DFT results

According to vdW-DF-C09, a Te atom occupying a Cu lattice site (site 1 of 2) in enargite-type Cu3PS4 (1 out of 12) has a calculated energy gap between occupied and unoccupied states of 0.072 eV.

According to r2SCAN meta-GGA, a Cd atom occupying an In lattice site in wurtzite InAs [No. 186] (1 out of 18) has a calculated energy gap between occupied and unoccupied states of 0.000 eV.

At the DD-RSH-CAM level, Au substituting for Cu in Sr2CuF6 [Cmce] (1 in 4) shows a calculated energy gap between occupied and unoccupied states of 7.469 eV, a net spin magnetisation per cell of 2 Bohr magnetons and a maximum local spin moment of 0.921 Bohr magnetons.

At the DFT (PBEsol) level, a Cd atom occupying a Cu lattice site in stannite-type HgCu2SiTe4 (1 out of 8) shows a calculated energy gap between occupied and unoccupied states of 0.000 eV.

According to DFT (PBEsol), a neutral P-on-Al antisite defect (site 1 of 2) in Al2InBP4 [No. 160] (32-atom supercell) has a calculated energy gap between occupied and unoccupied states of 0.000 eV.

According to GAM, an I atom occupying a Se lattice site (site 4 of 4) in Sn2Pb5Se7 [No. 12] (1 out of 14) has a calculated energy gap between occupied and unoccupied states of 0.000 eV.

According to DFT (PBEsol), a neutral Zn vacancy (site 2 of 2) in CdZnO2 [R3m] (32-atom cell) (remark: doubtful: the moment doesn't fit the electron count, so bands are partly filled on this k-mesh) has a calculated energy gap between occupied and unoccupied states of 0.000 eV.

At the HSE06 hybrid DFT level, a neutral In vacancy (site 6 of 6) in In3PAs2 [P3m1] (48-atom cell) shows a calculated energy gap between occupied and unoccupied states of 0.000 eV and a maximum local spin moment of 0.108 Bohr magnetons.